Simulation summary

| compound | symmetry | system | theory | remark | result |
|---|---|---|---|---|---|
| sapphire (aluminium oxide) | - | complex of substitutional nitrogen on the oxygen site and a copper interstitial defect, charge +2, spin 1, about C1 symmetry, nucleus: O with 4 Al at 1.90 to 2.09 Å and 1 Cu at 1.94 Å, 1.94 Å from the atom with the most spin, mean of 2 alike | HSE06 | the sign means little, as η is near 1 | ¹⁷O quadrupole coupling constant 2.69 MHz; η_EFG 0.93 |
| baddeleyite (zirconium oxide) | - | complex of substitutional nitrogen on the oxygen site and substitutional nitrogen on the oxygen site, charge +3, spin 1/2, on the O site with 3 Zr at a mean 2.09 Å and the O site with 3 Zr at a mean 2.09 Å, about C1 symmetry, nucleus: O with 4 Zr at 2.05 to 2.34 Å, 3.64 Å from the atom with the most spin | r2SCAN on HSE06 geometries | - | ¹⁷O quadrupole coupling constant 0.82 MHz; integrated spin magnetization in the atom's Voronoi volume 0.014 electrons |
| monoclinic HfO2 | P21/c | In on Hf's site next to interstitial H, charge -1, spin 1/2, about C1 symmetry, nucleus: O with 4 Hf at 2.12 to 2.28 Å, 2.14 Å from the atom with the most spin | DD-PBE0 on HSE06 geometries | this charge is never the stable one; the sign means little, as η is near 1 | ¹⁷O quadrupole coupling constant -0.36 MHz |
| hafnium zirconate | Pc, No. 7 | complex of substitutional aluminum on the hafnium site and substitutional tungsten on the hafnium site, polar orthorhombic phase, Hf and Zr in alternate (001) planes, charge -1, spin 1, about C1 symmetry, nucleus: O with 1 W at 2.06 Å, 1 Hf at 2.13 Å and 1 Zr at 2.14 Å, 2.06 Å from the atom with the most spin | r2SCAN on HSE06 geometries | - | ¹⁷O quadrupole coupling constant 2.54 MHz; integrated spin magnetization in the atom's Voronoi volume 0.080 electrons |